First-principles data

Formula	Symmetry	System	Functional	Result
HfZr3N2	Amm2	C substituting for N (next to 1 Hf and 5 Zr), 1 in 8	MACE-MPA-0 (machine-learned potential)	substitutional energy 1.91 eV
GaFrSSe	P1̄, no. 2	-	HSE	lattice parameter along the a axis 6.087 Å; unit cell dimension b 7.472 Å; unit-cell parameter c 7.563 Å; volumetric mass density 4.770 g/cc; average nearest-neighbour interatomic distance 2.690 Å; minimum nearest-neighbour distance 2.290 Å
(112̄0) Zn₄BeS₃Te₂ surface	R3m, no. 160	d_slab = 7.9 Å	HSE	average nearest-neighbour interatomic distance 2.322 Å; film thickness (nucleus to nucleus) 7.216 Å; minimum nearest-neighbour distance 2.056 Å
TiAl5	Cmmm	-	r²SCAN	lattice parameter along the a axis 3.937 Å; unit cell dimension b 12.43 Å; unit-cell parameter c 3.868 Å
Ir-Ni compound Ir₃Ni	Pmmm, no. 47	(110) surface, d_slab = 4.4 Å	LDA	mean density of states in a window of roughly ±0.2 eV centred on EF 1.562 states/eV per atom
Zr2Ti3Ni2	C2/m	-	vdW-DF3-opt2	mean density of states in a window of roughly ±0.4 eV centred on EF 1.218 states/eV per atom
Sc3CuAl2	P4/mmm	(101) surface, 9.2 Å film	GGA-PBEsol	E_vac − EF 3.65 eV
ZnGeO3	Pnma	-	r²SCAN	V/N 9.3 Å^3/atom